1. a-InGaZnO₄ (low density, 5.53 g/cc), Zn atom (bonded to 4 O; 3.84 Å from the defect) at an O vacancy (charge 0; the missing O was bonded to 2 Ga and 3 Zn; nearest metals Zn at 1.7 Å, Ga at 1.7 Å, Ga at 2.3 Å, Zn at 2.4 Å and Zn at 2.5 Å): LAK on r²SCAN geometries (remark: such values missed their lab check; a learned potential made the glass; the sign means little, as η is near 1) ⁶⁷Zn NMR quadrupolar coupling parameter C_Q 17.0 MHz